First-principles data

Task: estimate the PBEsol result for a substitutional Cd impurity at the Al site in Heusler TaCo₂Al (1/8 substitution) (remark: doubtful).
Answer: spin polarisation of the electronic states near the Fermi level 6.75 %

Task: estimate the PBEsol result for the (100) surface of CoPt3 (I4/mmm) (5.7 Å film) (remark: doubtful).
Answer: spin polarisation of the electronic states near the Fermi level -40.84 %

Q: What does HSE06 give for MnNiSn(110) surface (No. 216) (6.1 Å slab) (remark: doubtful)?
A: The spin polarisation of the electronic states near the Fermi level is 10.68 %.

Task: estimate the HSE06 result for Pb substituting for Mg in antiperovskite MgCo3C (Pm-3m) (1 in 8).
Answer: spin polarisation of the electronic states near the Fermi level -34.83 % and largest on-site spin moment 1.700 μ_B

Task: estimate the r2SCAN result for WCrO₄(010) surface (No. 65) (13.4 Å slab) (remark: not the ground state; doubtful).
Answer: spin polarisation of the electronic states near the Fermi level 34.26 %

Q: What does PBEsol give for a (110) film of Co3Pt2Al (about 8 Å thick ({110} on the underlying tetragonal axes), with Mn for the outermost Al)?
A: The spin polarisation of the electronic states near the Fermi level is -57.54 % and the largest on-site spin moment is 3.242 μ_B.

Task: estimate the HSE06 result for IrCo₂Pt(112̄0) surface (No. 166) (4.0 Å slab) (remark: doubtful).
Answer: spin polarisation of the electronic states near the Fermi level 10.18 %

Task: estimate the r2SCAN result for HfIrCoIn(110) surface (No. 216) (4.5 Å slab).
Answer: spin polarisation of the electronic states near the Fermi level -29.28 % and largest on-site spin moment 1.204 μ_B

Q: What does r2SCAN give for a substitutional Br impurity at the S site (site 3 of 3) in La₃TiAlS₇ (No. 173) (1/14 substitution) (remark: doubtful)?
A: The spin polarisation of the electronic states near the Fermi level is 38.54 %.

Q: What does HSE06 give for Fe₃Pt₄Ni₂(100) surface (No. 12) (7.8 Å slab) (remark: doubtful)?
A: The spin polarisation of the electronic states near the Fermi level is -7.03 %.

Task: estimate the r2SCAN result for a (110) film of YMnAu4 (about 8 Å thick, with Ag for the outermost Au) (remark: doubtful).
Answer: spin polarisation of the electronic states near the Fermi level -19.07 %

Q: What does PBEsol give for the (001) surface of CeNbO₄ (cerium niobate) (No. 88) (5.6 Å slab)?
A: The spin polarisation of the electronic states near the Fermi level is 99.93 % and the largest on-site spin moment is 0.935 μ_B.

Task: estimate the MS-PBEl result for a substitutional Ti impurity at the Ca site in Ca₂MgAg₄Al₃ (No. 115) (doped with 25% titanium) (remark: doubtful: the run may have ended in a false, metastable or unconverged electronic or spin state).
Answer: spin polarisation of the electronic states near the Fermi level -0.15 %, net spin magnetization integrated over the cell 0.137 μ_B and largest on-site spin moment 0.139 μ_B

Q: What does HSE06 give for Mn substituting for Zr (next to 4 Mo and 9 Zr) in Zr5Mo (P4/mmm) (1 in 20)?
A: The spin polarisation of the electronic states near the Fermi level is 6.61 %, the net spin magnetization integrated over the cell is 0.278 μ_B and the largest on-site spin moment is 4.240 μ_B.

Task: estimate the LDA (VWN) result for a substitutional Co impurity at the Ti site in Cu3Au-type TiPt₃ (1/8 substitution).
Answer: spin polarisation of the electronic states near the Fermi level -26.59 %, net spin magnetization integrated over the cell 2.924 μ_B and largest on-site spin moment 2.071 μ_B

Q: What does PBEsol give for HoTl₃(111) surface (No. 221) (10.8 Å slab) (remark: doubtful)?
A: The spin polarisation of the electronic states near the Fermi level is -72.33 %.

Q: What does HSE12 give for Hf₂FeCu(110) surface (No. 123) (6.6 Å slab)?
A: The spin polarisation of the electronic states near the Fermi level is -11.52 % and the largest on-site spin moment is 2.425 μ_B.

Q: What does r2SCAN give for Zr substituting for V (site 1 of 4) in CaV4O10 (Pm) (1 in 8) (remark: doubtful: the result may have an error that comes from the set-up or the analysis)?
A: The spin polarisation of the electronic states near the Fermi level is -0.69 % and the net spin magnetization integrated over the cell is 0.654 μ_B.

Q: What does OFR2 give for CrRu₅Si₄ (No. 123) (remark: not the ground state; doubtful)?
A: The spin polarisation of the electronic states near the Fermi level is 50.37 %.

Q: What does BEEF-vdW give for a substitutional Fe impurity at the Ni site (6-fold site) in MnNi₅Se₈ (No. 119) (1/10 substitution) (remark: doubtful: the run may have ended in a false, metastable or unconverged electronic or spin state)?
A: The spin polarisation of the electronic states near the Fermi level is -17.51 %, the net spin magnetization integrated over the cell is 4.056 μ_B and the largest on-site spin moment is 2.917 μ_B.

Q: What does PBEsol give for Ti2Co4Al3 (P-3m1) (remark: doubtful: the average over energy may be far from the value at the Fermi level itself, and can even change the other way)?
A: The spin polarisation of the electronic states near the Fermi level is 14.10 %.

Task: estimate the r2SCAN result for a substitutional Mn impurity at the Ti site (site 1 of 2) in SrTi₄O₈ (No. 166) (1/8 substitution) (remark: doubtful).
Answer: spin polarisation of the electronic states near the Fermi level 46.06 %

Task: estimate the PBEsol result for a substitutional Hf impurity at the Ta site in TaVPd₆ (No. 123) (1/4 substitution) (remark: doubtful: the average over energy may be far from the value at the Fermi level itself, and can even change the other way).
Answer: spin polarisation of the electronic states near the Fermi level 82.84 %

Task: estimate the HSE06 result for the (001) surface of CaCo4In6 (I-42m) (9.5 Å film) (remark: doubtful).
Answer: spin polarisation of the electronic states near the Fermi level 18.55 %

Q: What does r2SCAN give for a neutral Pt vacancy (site 5 of 5) in VPt14Ni (P4/mmm) (32-atom cell)?
A: The spin polarisation of the electronic states near the Fermi level is 4.57 % and the largest on-site spin moment is 1.212 μ_B.

Q: What does r2SCAN+rVV10 give for a neutral vacancy on the Co sublattice (next to 8 Co and 4 Nb) in TaNbCo₅Ni (No. 123) (supercell of 32 atoms)?
A: The spin polarisation of the electronic states near the Fermi level is -59.92 % and the largest on-site spin moment is 0.906 μ_B.

Q: What does HSEsol give for a substitutional Cr impurity at the Al site in G-phase MnAl₁₂ (1/24 substitution)?
A: The spin polarisation of the electronic states near the Fermi level is -17.45 % and the largest on-site spin moment is 3.686 μ_B.

Q: What does r2SCAN give for Ba₃FeNb₂O₉ (No. 164)?
A: The spin polarisation of the electronic states near the Fermi level is -98.00 % and the largest on-site spin moment is 3.709 μ_B.

Task: estimate the PBEsol result for CoCu₈(001) surface (No. 139) (5.3 Å slab).
Answer: spin polarisation of the electronic states near the Fermi level -41.25 % and largest on-site spin moment 1.661 μ_B

Q: What does r2SCAN give for neutral Co on the S site in Ti₃CoS₆ (No. 148) (supercell of 30 atoms)?
A: The spin polarisation of the electronic states near the Fermi level is -25.32 %, the net spin magnetization integrated over the cell is 5.771 μ_B and the largest on-site spin moment is 2.057 μ_B.

Task: estimate the PBEsol result for FeNi₆(101̄1) surface (No. 148) (4.1 Å slab) (remark: doubtful).
Answer: spin polarisation of the electronic states near the Fermi level -79.02 %

Task: estimate the r2SCAN result for a neutral vacancy on the Cr sublattice (site 2 of 2) in Cr₂NbMoN₄ (No. 156) (supercell of 32 atoms) (remark: doubtful).
Answer: spin polarisation of the electronic states near the Fermi level 1.08 % and largest on-site spin moment 2.308 μ_B